O vacancy near the interface of SiO2 on Si0.75Ge0.25(110) at the in-plane lattice constant of Si, 3.4 Å into the amorphous SiO2 from interface 2, at a site bonded to 2 Si | HISS (remark: one site in one model; a metastable level in HSE06; the carrier is trapped on other atoms nearby; its rebonding leaves an atom further out short of a bond; the same calculation in HSE06 missed its lab check) | transition level above valence band of Si0.75Ge0.25 (+2/+1): 0.26 eV